Computed values

| crystal | space group | case | functional | result |
|---|---|---|---|---|
| ZrTiSe₄ | P2₁/m | - | B3LYP | theoretical minimum direct band gap 1.558 eV |
| MgNb₂Se₆ | P4₂/mnm | - | SevenNet-0 (machine-learned potential) | lowest optical phonon frequency at Γ (imaginary shown as negative) -52.84 cm^-1 |
| GaAlAsSb | R3m | - | PET-OMAD-S (machine-learned potential) | bulk modulus 54 GPa |
| GeSi₃ | P6̄m2 | - | WC | theoretical energy gap 0.2 eV |
| HfNbC₂ | P4/mmm | - | GGA-PBEsol | lowest optical phonon frequency at Γ (imaginary shown as negative) 192.8 cm^-1 |
| RuCo₃PdSi₁₀ | Cm | at 12 GPa | r2SCAN meta-GGA | density of states within about 0.4 eV of the Fermi energy 0.217 states/eV per atom |
| TiSn₃S₈ | R3̄m | cell parameters taken from ZrSn₃S₈ | GGA-PBE | lowest optical phonon frequency at Γ (imaginary shown as negative) -88.95 cm^-1 |
| titanium digermanide | Immm | - | PET-OMat-S (machine-learned potential) | formation energy per atom -0.3 eV/atom |
| CoPdGe2 | Pmn21 | +1.5% uniaxial strain along [100] | GGA-PBEsol | maximum first-shell Pd–neighbour separation r_max 2.927 Å; average strain perpendicular to the loading direction -0.606 % |
| Ca₂LaTaN₄ | I4̄m2 | - | PET-OMat-S (machine-learned potential) | volume 15 Å3/atom |
| CuAu-ordered Ga₂PAs | - | - | DFT-LDA | volume 21 Å3/atom |
| Ge₂Al₂Te₅ | P3̄m1 | at 1 GPa | rev-vdW-DF2 | lattice parameter along the a axis 4.076 Å; c lattice constant 16.57 Å; ρ 5.831 g cm⁻³; mean nearest-neighbour distance 2.845 Å; minimum distance from Al to its nearest neighbors 2.723 Å; maximum first-shell Al–neighbour separation r_max 2.980 Å |